According to r2SCAN+D3(BJ)-ATM, the neutral V_As defect (site 2 of 3) in Ga7P2As5 [I-4m2] (calculated in a cell of 28 atoms) (remark: doubtful) has a net spin magnetic moment per cell of 0.500 Bohr magnetons and a maximum site-projected spin moment of 0.057 Bohr magnetons.
At the optPBE-vdW level, the neutral V_Cs defect (11-fold site) in cesium manganese iodide (Cs3MnI5) [I4/mcm] (calculated in a cell of 36 atoms) shows a net spin magnetic moment per cell of 19 Bohr magnetons and a maximum site-projected spin moment of 4.204 Bohr magnetons.
At the r²SCAN level, the Cr_B defect in chalcopyrite CuBSe2 (1 out of 10) shows a net spin magnetic moment per cell of 3 Bohr magnetons and a maximum site-projected spin moment of 3.152 Bohr magnetons.
According to r²SCAN, Si substituting for In in InAlB4N6 [P3m1] (1 in 4) has a net spin magnetic moment per cell of 1 Bohr magnetons and a maximum site-projected spin moment of 0.243 Bohr magnetons.
At the LDA level, Ga substituting for Ge in ZnGeO3 [Pnma] (1 in 8) (remark: doubtful) shows a net spin magnetic moment per cell of 0.200 Bohr magnetons and a maximum site-projected spin moment of 0.008 Bohr magnetons.
At the SCAN+rVV10 level, the Te_Ru defect in B20 ruthenium monosilicide (1 out of 16) (remark: doubtful) shows a net spin magnetic moment per cell of 2 Bohr magnetons and a maximum site-projected spin moment of 0.283 Bohr magnetons.
At the PBEsol level, the Ga_Se defect in YSeO3F [P21/c] (1 out of 4) shows a net spin magnetic moment per cell of 1 Bohr magnetons and a maximum site-projected spin moment of 0.168 Bohr magnetons.
According to PBEsol, the neutral V_Be defect (site 2 of 2) in beryllium cadmium zinc sulfide (BeCdZn2S4) [Cm] (calculated in a cell of 32 atoms) (remark: doubtful: the moment doesn't fit the electron count, so bands are partly filled on this k-mesh) has a net spin magnetic moment per cell of 1.489 Bohr magnetons and a maximum site-projected spin moment of 0.244 Bohr magnetons.
According to LDA, a neutral F interstitial in Mg2Cd4S3Se3 [P2/m] (24-atom cell) (remark: doubtful) has a net spin magnetic moment per cell of 0.412 Bohr magnetons and a maximum site-projected spin moment of 0.084 Bohr magnetons.
At the optB88-vdW level, the neutral Al_i defect in Al7P2As3Sb2 [R3m] (calculated in a cell of 56 atoms) (remark: doubtful) shows a net spin magnetic moment per cell of 0.334 Bohr magnetons and a maximum site-projected spin moment of 0.035 Bohr magnetons.
At the rev-vdW-DF2 level, the Sb_S defect in K2WO3S [P-1] (1 out of 4) shows a net spin magnetic moment per cell of 1.001 Bohr magnetons and a maximum site-projected spin moment of 0.283 Bohr magnetons.
At the PBEsol level, the neutral H_i defect in cesium tin gallium fluoride (CsSnGaF6) [P1] (calculated in a cell of 27 atoms) shows a net spin magnetic moment per cell of 1 Bohr magnetons and a maximum site-projected spin moment of 0.216 Bohr magnetons.